Simulation summary

Crystal; Symmetry; System; Functional; Minimum optical phonon frequency ω_min at the Γ point (imaginary modes negative) [cm⁻¹]
In5P2AsSb2; I-4m2; -; DFT (PBEsol); 30.59
C14H8S6; P21/c; at 3 GPa; PET-OMat-S+D3(BJ) (machine-learned potential); 14.76
FeCuGa2; P4/mmm; -; SevenNet-0 (machine-learned potential); 86.73
Ca3Au2Hg2Sb4; P-3m1; -; MACE-MPA-0 (machine-learned potential); 16.55
Co3Ni2Cu2; R3m; -; EAM (force field); 54.95
MoMnFeGa; P-43m; -; DFT (PBEsol); 141.7
Ag2GeTe3; Cmc21; -; SevenNet-0 (machine-learned potential); 23.05
ZrCoNiCu; Pmmm; -; SevenNet-0 (machine-learned potential); 56.15